First-principles data

crystal  case  functional  shortest bond from adsorbate C to surface Zr [Å]  shortest bond from adsorbate B to surface O [Å]  largest change in B-C bond length on adsorption [Å]  largest change in C-H bond length on adsorption [Å]
BMe3 adsorbed on bare monoclinic ZrO2(-111)  coverage 0.75 per nm², intact  r2SCAN+rVV10  2.66  1.58  0.074  0.017